Task: estimate the r²SCAN result for a neutral Ra vacancy in hexagonal RaThN₂ (P6₃/mmc) (32-site supercell).
Answer: average outward displacement of the defect's nearest neighbors 0.178 Å and maximum host-atom displacement 0.181 Å

Q: What does PBEsol give for Pd3Ag5 (Cmmm)?
A: The average DOS within approximately ±0.4 eV of the Fermi level is 0.437 states/eV per atom.

Q: What does r²SCAN give for In substituting for Zn (site 3 of 4) in CdZnTe2 (Cm) (1 in 12)?
A: The length of lattice vector a is 7.799 Å, the lattice parameter b is 4.502 Å, the lattice parameter c is 29.59 Å, the average distance from the dopant site to its 4 nearest neighbors is 2.925 Å and the volume change per atom is 1.608 %.

Task: estimate the r²SCAN+rVV10 result for orthorhombic In₂CrTeO₈ (Cmmm).
Answer: largest atomic spin magnetic moment 1.826 Bohr magnetons

Q: What does r²SCAN give for a Cd dopant on a Nb site in tetragonal NbAs (niobium monoarsenide) (I4₁md) (on 1 of 18 sublattice sites) (remark: doubtful)?
A: The ΔE_sub is 3.4 eV.

Q: What does HSEsol give for neutral Hf on the Zr site in hexagonal Hf₃Zr₃GaBi₂ (P6̄2m) (27-site supercell)?
A: The average DOS within approximately ±0.4 eV of the Fermi level is 0.300 states/eV per atom.

Task: estimate the r²SCAN+rVV10+SOC result for the (010) surface of orthorhombic MgCdHgS₃ (Imm2) (d_slab = 6.2 Å).
Answer: ionization potential (IP) 5.9 eV

Q: What does rigid-ion Morse (force field) give for rhombohedral Ba₃SiGe₂O₉ (R3̄m)?
A: The B_0 is 134 GPa.

Task: estimate the PBEsol result for a neutral Zn-on-Cu antisite (site 2 of 3) in Ca2Cu4ZnSi3 (P-4m2) (30-atom cell, from the pure elements).
Answer: E_form 0.1 eV

Task: estimate the vdW-DF-C09 result for tetragonal SrCaSO (I4₁md) (remark: doubtful: the cell and its end members may not have kept one structure).
Answer: E_mix (ref. SrCaO₂ and SrCaS₂, both I41/amd) 154.0 meV per atom

Q: What does optB88-vdW give for a neutral Ti-on-W antisite in WTiC2 (Pmm2) (32-atom cell)?
A: The average DOS within approximately ±0.4 eV of the Fermi level is 0.730 states/eV per atom.

Q: What does HSE06 give for the (11-20) surface of MgCdS2 (R3m) (6.1 Å film)?
A: The electron affinity (EA) is 3.3 eV.